Simulation summary

Within HSE06, Cl on O's site in monoclinic ZrO2 in P21/c (charge +2, spin 1/2, on the O site with 3 Zr at a mean 2.09 Å, about C1 symmetry, nucleus: Zr with 7 O at 2.06 to 2.30 Å and 1 Cl at 2.95 Å, 2.19 Å from the atom with the most spin) (remark: this charge is never the stable one; the isotropic part lacks core polarization) is found to have an axial ⁹¹Zr hyperfine coupling b (A∥ = a + 2b) of 0.36 MHz.